Within DFT (r2SCAN), Li2PbSiS4 [#121] is found to have a mean Bader basin volume (Li) of 3.8 Å³, a mean Bader basin volume (Pb) of 24.7 Å³, a mean Bader basin volume (Si) of 5.5 Å³ and a mean Bader basin volume (S) of 31.3 Å³.